Simulation summary

N on Si's site near the interface of SiO2 on Si(001) (model 2) (0.8 Å into the amorphous SiO2 from interface 1) was studied in TASK (remark: one site in one model; one charge is only metastable; includes a wider rearrangement of the stack; its rebonding leaves an atom further out short of a bond; its depth differs with its charge; the same calculation in HSE06 missed its lab check), where its E$_t$ − E$_v$ (+1/0), Si equals 1.15 eV.